Computed values

[HSE03] Mg4As3 (I-43d), neutral Mg self-interstitial, 56-atom supercell: density of states within about 0.4 eV of the Fermi level = 0.257 states/eV per atom
[AM05] Sr4Mg3Al (P4/mmm): density of states within about 0.4 eV of the Fermi level = 0.753 states/eV per atom
[LDA] SrMg5 (P4/mmm), neutral Sr vacancy, 54-atom cell: density of states within about 0.4 eV of the Fermi level = 0.527 states/eV per atom
[r²SCAN] BaGa2Ge2 (Cmcm), neutral Ba monovacancy, 30-atom supercell: density of states within about 0.4 eV of the Fermi level = 0.210 states/eV per atom
[r²SCAN+SOC] HfZrNb2N4 (P3m1): density of states within about 0.4 eV of the Fermi level = 0.258 states/eV per atom
[r²SCAN] Mo4Pd7Pt (C2): density of states within about 0.4 eV of the Fermi level = 0.630 states/eV per atom, energy of mixing from MoPt2 and MoPd2 in the Immm structure = -7.737 meV/atom
[vdW-DF3-opt1] Ca2Pd6Si (R-3m), Pb replacing Si, site fraction 1/4: density of states within about 0.4 eV of the Fermi level = 0.253 states/eV per atom
[HSE06] Y2Ge2Bi (P4/mbm), Sn substituting for Bi, 1 in 6: density of states within about 0.4 eV of the Fermi level = 0.411 states/eV per atom
[HSE06] Y5Ir2In4 (Pbam), neutral In monovacancy (13-fold site), 44-atom supercell: density of states within about 0.4 eV of the Fermi level = 0.454 states/eV per atom
[r²SCAN+D3(BJ)-ATM] Sc5C (R-3m), O replacing C, site fraction 1/4: density of states within about 0.4 eV of the Fermi level = 1.195 states/eV per atom
[MS1] WAlO4 (Cmmm), Sb substituting for W, 1 in 4 (remark: doubtful: the average over energy may be far from the value at the Fermi level itself, and can even change the other way): density of states within about 0.4 eV of the Fermi level = 0.223 states/eV per atom
[HSE06] Sr2Au3Al4Sb (P-4m2): density of states within about 0.4 eV of the Fermi level = 0.365 states/eV per atom